Computed values

DFT (r2SCAN) gives Ca₇In₁₀ [#166] an absorption of a small sphere in water (400 to 700 nm) of 17 μm²/μm³ and an absorption of a small sphere in water (700 to 1350 nm) of 4.8 μm²/μm³.

DFT (r2SCAN) gives Y₂ScGaN [#123] an absorption of a small sphere in water (400 to 700 nm) of 15 μm²/μm³ and an absorption of a small sphere in water (700 to 1350 nm) of 2.7 μm²/μm³.